Computed values

Compound, Case, Method, Remark, Result
cluster of 4 Ru atoms on the bare monoclinic WO3(001) surface, most stable three-dimensional or standing geometry, r2SCAN+rVV10, -, "r_min(Ru-Ru) within the cluster 2.26 Å; nearest-neighbour distance to surface O 2.05 Å; overall charge state of the cluster from Bader charge analysis 1.56 e; cluster-projected net spin moment, Hirshfeld scheme 2.1 μB; energy to detach the cluster from the support with its shape held frozen (positive if bound) 6.62 eV"
"ruthenium cluster (4 atoms) on α-phase Al2O3(0001) (fluorinated, 15.3 μ-F per nm²)", energetically best arrangement flat on the substrate, r2SCAN+rVV10, its magnetic state differs between methods, "r_min(Ru-Ru) within the cluster 2.20 Å; nearest-neighbour distance to surface F 3.38 Å; overall charge state of the cluster from Bader charge analysis 0.10 e; cluster-projected net spin moment, Hirshfeld scheme 0.0 μB; energy to detach the cluster from the support with its shape held frozen (positive if bound) 0.43 eV"